| compound | space group | case | method | work function [eV] |
|---|---|---|---|---|
| GeNi₃Si₂ | No. 11 | (001) slab, film thickness 7.9 Å | r2SCAN+rVV10 | 4.72 |
| Bi₃Se₂Te₂ | No. 12 | (110) slab, film thickness 4.2 Å | GGA-PBEsol | 4.57 |